DFT results

An O atom (bonded to 1 In, 1 Ga and 2 Zn; 3.71 Å from the defect) at interstitial H (charge -1; as a hydroxyl; nearest metals Ga at 2.3 Å, Ga at 2.6 Å, In at 2.9 Å, Ga at 2.9 Å and Zn at 3.0 Å) in amorphous InGaZnO4 (cooled at 270 K/ps) was studied in r2SCAN (remark: not checked against measurements; a learned potential made the glass; metals trap two of the electrons, and in HSE06 such forms are almost never as stable as charge +1; includes a lasting rearrangement of the glass; without the cell's charged background, about 0.2 eV higher per unit of positive charge; with the core hole its sign may differ), where its initial-state contribution to the O 1s binding energy shift from the average over O atoms in the defect-free film equals -0.12 eV and its ΔEB(O 1s, initial state) with respect to the same site in the defect-free cell equals 0.11 eV.